Calculated properties

Calculations on Ta2NbCN2 in Cm with SevenNet-l3i5 (machine-learned potential) yield a ΔEf of -0.8 eV per atom.
With PET-OMat-S (machine-learned potential), we obtain for YCoNi3Sn in P2/m a ΔEf of -0.3 eV per atom.
Calculations on intermetallic Nb3Rh in Pm-3n with SCAN (remark: doubtful: it includes the strain energy of another functional's geometry) yield a ΔEf of -0.4 eV per atom.
With AM05, we obtain for intermetallic Ir3CuAl4 in P4/mmm (remark: doubtful: it includes the strain energy of another functional's geometry) a ΔEf of -0.7 eV per atom.